Relaxed structures from a DFT study of Cu on W's site at the 1/2⟨111⟩ edge dislocation in W (Im-3m)

They can include metastable forms and reference structures, such as a clean host or a free molecule. Learned potentials proposed many of the starting structures, and made any amorphous part.

The defect in the dipole's cell (CuW608), relaxed in PBEsol with the first 428 atoms held:
609
Lattice="39.8148 0 0 0.4843 31.2347 -2.5757 0 0 7.7272" pbc="T T T"
W 0.711 15.689 -1.291
W 3.355 15.82 -1.294
W 16.659 15.759 -1.286
W 6.01 15.929 -1.294
W 14.012 15.882 -1.284
W 8.679 15.984 -1.291
W 11.351 15.967 -1.287
W 0.592 20.234 -1.29
W 3.272 20.339 -1.292
W 16.762 20.297 -1.286
W 5.967 20.417 -1.292
W 11.377 20.444 -1.288
W 14.076 20.389 -1.286
W 8.672 20.455 -1.29
W 0.388 24.712 -1.285
W 3.152 24.807 -1.289
W 16.925 24.777 -1.291
W 5.909 24.88 -1.291
W 8.663 24.918 -1.29
W 11.415 24.911 -1.289
W 14.168 24.861 -1.289
W 37.164 28.962 -1.287
W 40.011 29.091 -1.287
W 3.028 29.21 -1.289
W 17.08 29.177 -1.29
W 5.849 29.31 -1.29
W 14.257 29.289 -1.29
W 8.653 29.368 -1.291
W 11.45 29.361 -1.29
W 5.374 9.097 -0.057
W 7.901 9.272 -0.063
W 0.574 0.068 -0.001
W 17.627 0.074 -0.002
W 3.426 0.197 -0.001
W 14.772 0.211 -0.003
W 6.273 0.311 -0.003
W 11.928 0.324 0
W 9.102 0.365 -0.002
W 26.237 4.12 -0.001
W 29.012 4.095 0
W 31.789 4.123 0.001
W 23.455 4.192 0
W 34.573 4.195 0
W 20.657 4.295 0.002
W 37.372 4.295 -0.003
W 0.37 4.408 -0.006
W 17.84 4.415 0.005
W 3.21 4.536 -0.01
W 14.991 4.553 0.006
W 6.105 4.687 -0.01
W 12.079 4.715 -0.001
W 9.093 4.819 0
W 23.569 8.638 -0.002
W 26.292 8.576 -0.002
W 29.019 8.553 -0.001
W 31.748 8.574 0.001
W 34.474 8.634 0.002
W 20.855 8.729 0.001
W 37.193 8.722 -0.002
W 18.154 8.838 0.008
W 39.901 8.827 -0.008
W 2.76 8.949 -0.023
W 15.489 8.968 0.026
W 10.375 9.293 0.041
W 37.052 13.234 0.002
W 21.007 13.252 -0.003
W 18.364 13.384 -0.001
W 39.701 13.363 0
W 2.523 13.502 -0.004
W 15.731 13.528 0.002
W 5.157 13.643 -0.005
W 7.801 13.742 -0.004
W 13.098 13.666 0.002
W 10.452 13.753 0
W 39.592 17.923 -0.003
W 2.43 18.047 -0.005
W 5.097 18.148 -0.005
W 15.82 18.071 0.002
W 7.779 18.21 -0.003
W 10.468 18.217 0
W 13.151 18.166 0.002
W 39.41 22.452 0.003
W 2.308 22.552 -0.002
W 5.031 22.632 -0.004
W 15.933 22.578 -0.001
W 7.758 22.681 -0.003
W 10.486 22.687 -0.001
W 13.212 22.651 0
W 39.164 26.873 0.003
W 2.158 26.983 0
W 16.072 27.02 -0.002
W 4.952 27.076 -0.002
W 7.733 27.134 -0.003
W 10.508 27.145 -0.002
W 13.285 27.104 -0.001
W 21.919 31.124 0
W 36.119 31.087 -0.002
W 38.972 31.217 -0.001
W 12.895 9.13 0.063
W 7.845 6.914 1.249
W 25.276 1.925 1.288
W 28.078 1.872 1.288
W 30.875 1.887 1.288
W 22.458 2.027 1.288
W 33.685 1.962 1.288
W 36.509 2.071 1.286
W 19.623 2.152 1.289
W 39.346 2.193 1.285
W 2.385 2.325 1.284
W 16.77 2.29 1.288
W 13.895 2.44 1.286
W 5.261 2.468 1.286
W 8.141 2.579 1.282
W 11.014 2.568 1.288
W 28.098 6.325 1.287
W 30.85 6.332 1.288
W 22.591 6.436 1.289
W 25.346 6.362 1.287
W 33.605 6.383 1.288
W 19.829 6.534 1.292
W 36.365 6.465 1.286
W 17.058 6.646 1.3
W 39.13 6.564 1.281
W 2.091 6.674 1.271
W 4.908 6.789 1.259
W 14.248 6.765 1.31
W 11.331 6.902 1.325
W 25.418 10.831 1.284
W 28.12 10.79 1.286
W 30.826 10.796 1.288
W 33.528 10.847 1.29
W 22.728 10.913 1.284
W 36.219 10.936 1.29
W 20.054 11.022 1.287
W 38.894 11.047 1.287
W 17.401 11.149 1.293
W 1.731 11.175 1.279
W 4.355 11.326 1.27
W 14.775 11.3 1.302
W 6.958 11.479 1.267
W 9.565 11.543 1.288
W 12.173 11.461 1.306
W 38.766 15.598 1.287
W 1.592 15.734 1.284
W 17.539 15.714 1.289
W 14.896 15.844 1.292
W 4.239 15.86 1.281
W 12.24 15.945 1.29
W 6.899 15.955 1.283
W 9.57 15.986 1.287
W 1.483 20.271 1.284
W 4.169 20.369 1.283
W 6.868 20.435 1.285
W 12.278 20.431 1.289
W 14.973 20.361 1.29
W 9.574 20.457 1.287
W 1.309 24.746 1.289
W 4.072 24.835 1.286
W 15.086 24.836 1.286
W 6.828 24.898 1.285
W 9.58 24.921 1.286
W 12.332 24.899 1.287
W 38.115 29.006 1.289
W 1.141 29.131 1.288
W 18.025 29.135 1.285
W 3.97 29.246 1.286
W 6.786 29.336 1.285
W 12.383 29.343 1.285
W 15.196 29.255 1.286
W 9.586 29.374 1.285
W 3.644 8.994 2.544
W 6.228 9.16 2.504
W 8.746 9.3 2.54
W 18.579 0.028 2.575
W 1.525 0.112 2.575
W 4.377 0.238 2.574
W 15.724 0.166 2.573
W 7.218 0.338 2.571
W 12.874 0.291 2.574
W 10.042 0.362 2.574
W 27.163 4.106 2.575
W 29.937 4.099 2.576
W 32.716 4.143 2.576
W 24.384 4.164 2.575
W 35.505 4.226 2.575
W 21.591 4.258 2.577
W 38.308 4.331 2.572
W 1.313 4.449 2.568
W 18.781 4.373 2.579
W 15.946 4.505 2.583
W 4.167 4.583 2.566
W 7.089 4.737 2.574
W 13.058 4.661 2.581
W 10.076 4.81 2.566
W 24.476 8.614 2.573
W 27.2 8.563 2.574
W 29.928 8.555 2.576
W 32.656 8.59 2.577
W 21.758 8.696 2.575
W 35.381 8.661 2.577
W 19.052 8.8 2.581
W 38.098 8.755 2.572
W 0.982 8.865 2.564
W 16.375 8.921 2.593
W 13.754 9.07 2.625
W 11.222 9.255 2.642
W 35.28 13.158 2.579
W 19.244 13.339 2.574
W 37.936 13.276 2.577
W 0.766 13.408 2.574
W 16.608 13.479 2.577
W 3.401 13.55 2.571
W 13.976 13.623 2.578
W 6.037 13.683 2.571
W 11.336 13.732 2.577
W 8.685 13.758 2.573
W 0.66 17.966 2.572
W 16.705 18.033 2.577
W 3.317 18.084 2.57
W 14.043 18.138 2.578
W 5.99 18.174 2.571
W 8.675 18.219 2.573
W 11.364 18.205 2.576
W 0.498 22.487 2.577
W 16.838 22.548 2.574
W 3.215 22.581 2.572
W 14.12 22.63 2.576
W 5.939 22.653 2.572
W 8.667 22.688 2.573
W 11.395 22.68 2.575
W 40.102 26.911 2.577
W 3.09 27.016 2.574
W 17.005 26.986 2.572
W 5.88 27.1 2.573
W 8.658 27.144 2.573
W 11.433 27.137 2.574
W 14.212 27.08 2.574
W 34.218 31.004 2.575
W 37.07 31.13 2.574
W 20.015 31.216 2.575
W 3.022 6.712 3.841
W 5.87 6.835 3.829
W 5.223 11.382 3.842
W 7.826 11.514 3.846
W 26.212 1.9 3.864
W 29.01 1.869 3.864
W 31.81 1.906 3.864
W 23.399 1.989 3.863
W 34.625 1.996 3.863
W 20.57 2.109 3.864
W 37.454 2.111 3.861
W 0.48 2.236 3.86
W 17.724 2.243 3.864
W 3.342 2.372 3.86
W 14.856 2.39 3.862
W 6.223 2.512 3.862
W 11.973 2.532 3.86
W 9.099 2.584 3.859
W 26.263 6.345 3.862
W 29.015 6.322 3.863
W 31.768 6.345 3.864
W 23.51 6.408 3.863
W 34.524 6.407 3.863
W 20.75 6.499 3.866
W 37.286 6.497 3.86
W 0.238 6.599 3.854
W 17.984 6.607 3.872
W 15.193 6.724 3.884
W 8.96 6.919 3.85
W 12.319 6.864 3.899
W 26.318 10.813 3.861
W 29.022 10.786 3.862
W 31.728 10.808 3.864
W 23.624 10.882 3.859
W 34.427 10.874 3.866
W 20.943 10.983 3.861
W 37.113 10.971 3.865
W 18.283 11.105 3.866
W 39.78 11.088 3.86
W 2.609 11.222 3.852
W 15.648 11.246 3.874
W 13.041 11.413 3.883
W 10.437 11.53 3.874
W 39.646 15.643 3.862
W 18.419 15.668 3.863
W 2.473 15.778 3.858
W 15.778 15.802 3.867
W 5.124 15.897 3.857
W 13.127 15.916 3.867
W 7.788 15.974 3.86
W 10.46 15.981 3.864
W 39.518 20.195 3.863
W 2.377 20.306 3.859
W 15.868 20.331 3.865
W 5.068 20.395 3.859
W 7.77 20.447 3.861
W 13.178 20.412 3.865
W 10.476 20.453 3.863
W 39.28 24.678 3.868
W 2.231 24.778 3.863
W 16.005 24.808 3.861
W 4.99 24.859 3.861
W 7.746 24.911 3.861
W 10.498 24.919 3.862
W 13.25 24.882 3.862
W 39.063 29.049 3.864
W 18.971 29.092 3.86
W 2.086 29.171 3.863
W 16.137 29.217 3.861
W 4.91 29.28 3.861
W 13.319 29.319 3.861
W 7.72 29.356 3.861
W 10.518 29.371 3.861
W 16.676 0.12 5.149
W 5.325 0.277 5.149
W 13.822 0.253 5.149
W 8.161 0.356 5.148
W 36.438 4.259 5.149
W 39.246 4.369 5.146
W 2.259 4.491 5.142
W 5.133 4.634 5.141
W 11.078 4.768 5.137
W 25.384 8.593 5.149
W 39.001 8.79 5.146
W 1.873 8.905 5.135
W 4.513 9.043 5.108
W 7.064 9.223 5.073
W 20.125 13.295 5.148
W 1.645 13.455 5.149
W 4.278 13.598 5.146
W 6.918 13.717 5.147
W 38.711 17.879 5.149
W 1.544 18.008 5.147
W 4.206 18.118 5.146
W 6.884 18.195 5.147
W 4.122 22.608 5.147
W 6.848 22.669 5.148
W 17.939 26.949 5.147
W 6.806 27.119 5.148
W 9.583 27.148 5.149
W 15.141 27.052 5.149
W 39.438 0.025 5.15
W 2.475 0.155 5.151
W 10.984 0.347 5.151
W 25.311 4.14 5.151
W 28.088 4.098 5.151
W 30.863 4.108 5.152
W 22.524 4.224 5.152
W 33.644 4.167 5.151
W 19.72 4.334 5.154
W 16.896 4.459 5.158
W 14.028 4.606 5.156
W 8.095 4.783 5.159
W 28.11 8.556 5.15
W 30.838 8.562 5.152
W 33.565 8.611 5.153
W 22.663 8.666 5.15
W 36.287 8.69 5.151
W 19.952 8.763 5.154
W 17.263 8.878 5.163
W 14.616 9.017 5.187
W 12.057 9.2 5.225
W 9.556 9.3 5.156
W 36.167 13.195 5.154
W 38.819 13.319 5.152
W 17.486 13.431 5.151
W 14.854 13.577 5.154
W 12.218 13.703 5.154
W 9.568 13.762 5.15
W 17.589 17.992 5.153
W 14.932 18.106 5.154
W 9.572 18.221 5.15
W 12.259 18.189 5.153
W 1.403 22.52 5.151
W 15.027 22.606 5.151
W 9.577 22.69 5.15
W 12.304 22.668 5.151
W 38.225 26.834 5.155
W 1.223 26.947 5.152
W 4.022 27.047 5.15
W 12.358 27.123 5.15
W 35.168 31.045 5.15
W 20.968 31.17 5.151
W 38.021 31.173 5.15
W 27.145 1.883 6.44
W 29.943 1.875 6.44
W 32.746 1.932 6.439
W 24.338 1.955 6.439
W 35.567 2.032 6.438
W 21.515 2.067 6.44
W 18.675 2.197 6.44
W 38.399 2.151 6.436
W 1.431 2.28 6.436
W 15.814 2.339 6.439
W 4.301 2.42 6.437
W 12.933 2.49 6.436
W 7.182 2.55 6.436
W 10.057 2.582 6.439
W 27.181 6.332 6.438
W 29.933 6.325 6.439
W 24.428 6.383 6.439
W 32.686 6.362 6.44
W 35.444 6.435 6.438
W 21.671 6.467 6.441
W 38.208 6.53 6.435
W 1.163 6.636 6.426
W 18.907 6.569 6.446
W 3.961 6.749 6.413
W 6.849 6.882 6.393
W 27.219 10.799 6.437
W 29.924 10.788 6.439
W 32.629 10.825 6.441
W 21.835 10.947 6.436
W 24.52 10.855 6.435
W 35.324 10.903 6.442
W 38.005 11.008 6.439
W 0.849 11.131 6.433
W 19.167 11.063 6.44
W 16.523 11.196 6.447
W 3.483 11.273 6.424
W 6.089 11.435 6.417
W 8.694 11.537 6.429
W 37.886 15.553 6.44
W 16.128 6.685 6.456
W 13.293 6.811 6.466
W 10.273 6.922 6.451
W 13.906 11.357 6.457
W 11.304 11.501 6.455
W 27.277 19.741 -1.298
W 29.867 19.727 -1.285
W 32.477 19.834 -1.265
W 24.68 19.877 -1.315
W 22.071 20.046 -1.3
W 35.093 19.984 -1.274
W 37.738 20.114 -1.283
W 19.427 20.182 -1.292
W 28.572 24.244 -1.31
W 25.336 24.405 -1.328
W 34.638 24.494 -1.262
W 22.483 24.556 -1.309
W 37.432 24.604 -1.276
W 19.694 24.676 -1.298
W 28.549 28.647 -1.286
W 25.682 28.731 -1.291
W 31.421 28.701 -1.285
W 34.302 28.829 -1.286
W 22.796 28.895 -1.289
W 19.926 29.044 -1.291
W 31.766 24.381 -1.236
W 26.516 22.016 -0.119
W 29.025 13.025 0
W 23.664 13.136 -0.005
W 26.338 13.054 -0.003
W 31.712 13.052 0.003
W 34.389 13.129 0.003
W 26.374 17.533 -0.005
W 29.025 17.488 0.001
W 31.667 17.544 0.005
W 23.739 17.664 -0.007
W 34.307 17.658 0.006
W 21.108 17.811 -0.003
W 36.944 17.793 0.001
W 18.471 17.948 0.001
W 28.979 21.952 0
W 23.973 22.217 -0.044
W 34.051 22.211 0.037
W 36.709 22.339 0.015
W 21.332 22.365 -0.018
W 18.646 22.482 -0.005
W 27.562 26.426 -0.003
W 30.527 26.465 -0.002
W 24.6 26.615 -0.007
W 33.477 26.62 0.011
W 21.716 26.78 -0.009
W 36.341 26.752 0.009
W 18.881 26.91 -0.005
W 27.613 30.888 -0.001
W 30.434 30.887 0.002
W 24.78 30.981 -0.002
W 33.272 30.969 0.001
W 31.481 22.041 0.09
W 25.467 15.323 1.283
W 28.135 15.263 1.286
W 30.808 15.275 1.291
W 22.817 15.439 1.283
W 33.47 15.355 1.293
W 36.121 15.47 1.291
W 20.177 15.575 1.285
W 28.146 19.706 1.283
W 25.542 19.819 1.265
W 30.747 19.752 1.312
W 33.349 19.879 1.311
W 22.943 19.991 1.272
W 35.972 20.029 1.299
W 20.311 20.139 1.282
W 38.625 20.155 1.29
W 17.653 20.261 1.288
W 26.327 24.349 1.254
W 29.741 24.304 1.327
W 32.74 24.419 1.324
W 23.427 24.513 1.262
W 35.575 24.531 1.31
W 20.621 24.637 1.275
W 38.357 24.64 1.296
W 17.849 24.746 1.283
W 29.503 28.649 1.293
W 26.641 28.688 1.284
W 32.379 28.738 1.287
W 23.76 28.837 1.287
W 35.259 28.874 1.29
W 20.88 28.997 1.286
W 27.342 21.958 2.503
W 24.833 22.156 2.515
W 27.234 13.039 2.573
W 29.922 13.027 2.576
W 24.554 13.104 2.571
W 32.607 13.072 2.579
W 21.891 13.21 2.571
W 27.255 17.509 2.573
W 29.907 17.491 2.579
W 24.62 17.619 2.572
W 32.548 17.579 2.583
W 35.186 17.704 2.582
W 21.986 17.761 2.571
W 37.826 17.837 2.576
W 19.352 17.905 2.576
W 32.32 22.111 2.646
W 22.222 22.32 2.555
W 34.929 22.255 2.606
W 19.545 22.446 2.568
W 37.604 22.376 2.586
W 28.551 26.405 2.581
W 25.59 26.54 2.574
W 31.533 26.523 2.58
W 22.669 26.73 2.567
W 34.439 26.668 2.587
W 37.285 26.793 2.583
W 19.821 26.869 2.57
W 25.728 30.942 2.573
W 28.555 30.875 2.576
W 31.378 30.907 2.578
W 22.878 31.071 2.575
W 29.797 21.954 2.69
W 23.816 19.936 3.846
W 24.372 24.47 3.832
W 21.55 24.597 3.848
W 26.356 15.295 3.859
W 29.025 15.26 3.864
W 31.696 15.298 3.867
W 23.699 15.397 3.857
W 34.354 15.391 3.868
W 21.056 15.529 3.86
W 37.002 15.513 3.865
W 29.017 19.708 3.872
W 26.428 19.789 3.862
W 31.613 19.79 3.895
W 34.218 19.936 3.883
W 21.194 20.095 3.855
W 36.855 20.072 3.872
W 18.542 20.222 3.862
W 27.383 24.244 3.863
W 30.814 24.339 3.915
W 33.701 24.46 3.895
W 36.507 24.567 3.88
W 18.771 24.711 3.857
W 27.594 28.661 3.86
W 30.461 28.664 3.869
W 24.72 28.785 3.861
W 33.342 28.783 3.865
W 21.837 28.947 3.862
W 36.215 28.92 3.866
W 25.446 13.078 5.147
W 22.777 13.172 5.147
W 25.493 17.57 5.145
W 22.862 17.712 5.145
Cu 28.148 21.886 5.095
W 25.713 22.117 5.058
W 23.114 22.272 5.12
W 20.445 22.406 5.14
W 17.744 22.516 5.148
W 29.54 26.423 5.147
W 26.569 26.481 5.149
W 23.633 26.675 5.144
W 20.766 26.826 5.144
W 26.672 30.911 5.149
W 28.13 13.028 5.15
W 30.818 13.037 5.153
W 33.499 13.098 5.154
W 28.139 17.488 5.151
W 30.79 17.509 5.157
W 33.429 17.616 5.158
W 36.066 17.749 5.155
W 20.231 17.859 5.15
W 33.159 22.168 5.204
W 35.811 22.299 5.173
W 38.502 22.413 5.158
W 32.509 26.573 5.165
W 35.392 26.71 5.162
W 29.493 30.876 5.153
W 32.323 30.934 5.153
W 23.831 31.024 5.151
W 30.591 22.023 5.258
W 27.246 15.276 6.437
W 29.917 15.263 6.442
W 32.584 15.324 6.445
W 24.583 15.358 6.434
W 35.238 15.43 6.443
W 21.936 15.484 6.435
W 19.297 15.621 6.438
